Simulation summary

Within r²SCAN, a neutral Mg-on-Ge antisite in Mg2GeSiO6 (R3) (40-atom cell) is found to have a net spin magnetic moment per cell of 2 μB and a maximum atom-resolved spin moment of 0.163 μB.

Se_i⁰ in monoclinic manganese selenide (C2/m, monoclinic) (under +2% of biaxial strain in the (11-20) plane, 36-atom cell) was studied in HSE06 (remark: doubtful), where its net spin magnetic moment per cell equals 0.000 μB.

H_i⁰ in tetragonal InGa2P3 (I-4m2, tetragonal) (30-atom cell) was studied in LDA (remark: doubtful: the moment doesn't fit the electron count, so bands are partly filled on this k-mesh), where its net spin magnetic moment per cell equals 0.517 μB and its maximum atom-resolved spin moment equals 0.150 μB.

Within PBE, V_Ga⁰ in monoclinic ordered LaGa0.5Al0.5O3 (C2/m, monoclinic) (40-atom cell) is found to have a net spin magnetic moment per cell of 2.999 μB and a maximum atom-resolved spin moment of 0.315 μB.

Within PBE, a neutral Al vacancy (site 4 of 6) in Al3PAs2 (Cm) (36-atom cell) (remark: doubtful: the moment doesn't fit the electron count, so bands are partly filled on this k-mesh) is found to have a net spin magnetic moment per cell of 0.781 μB and a maximum atom-resolved spin moment of 0.116 μB.

Te substituting for Br in PbFBr (P4/nmm) (1 in 8) was studied in PBEsol, where its net spin magnetic moment per cell equals 1 μB and its maximum atom-resolved spin moment equals 0.448 μB.

Within r²SCAN, W_I in trigonal lithium iodate (P3, trigonal) (1 in 6) is found to have a net spin magnetic moment per cell of 1 μB and a maximum atom-resolved spin moment of 0.202 μB.

V_Zn⁰ in cubic ordered Mg0.25Zn0.75O (Pm-3m, cubic) (32-atom cell) was studied in PBEsol (remark: doubtful), where its net spin magnetic moment per cell equals 0.332 μB and its maximum atom-resolved spin moment equals 0.029 μB.